Simulation summary

With PET-OMat-S (machine-learned potential), we obtain for PbBeSSe (space group Pmm2) (remark: without LO-TO splitting) a highest zone-center phonon frequency of 467 cm⁻¹.
Calculations on Li₃Ga (space group Fm3̄m) (under uniaxial strain of +1% in the [111] direction) with SCAN yield a density of states within about 0.2 eV of the Fermi level of 0.387 states/eV per atom and a mean Fermi velocity of 8.345 10⁵ m/s.
With optB88-vdW, we obtain for rock-salt TaC (space group Fm-3m) a density of states within about 0.2 eV of the Fermi level of 0.317 states/eV per atom and a mean Fermi velocity of 9.554 10⁵ m/s.
Calculations on Bi7AsSe4 (space group P3m1) with r2SCAN+rVV10 (remark: doubtful: it includes the strain energy of another functional's geometry) yield a formation energy of -0.16 eV per atom.